First-principles data

Task: estimate the r2SCAN+rVV10 result for a rearranged configuration of F-bearing a-SiO2 after HF adsorption at 4.1 molecules/nm² (1.45 nm^2 surface supercell) (remark: a rebuilt layer, which a real surface needn't reach; from a provisional projection; one patch of a glass that a learned potential made).
Answer: mean F-Si ICOHP for added F bonded to 1 Si -9.09 eV and ICOBI_avg (F–Si) for added F with 1 F–Si bonds 0.68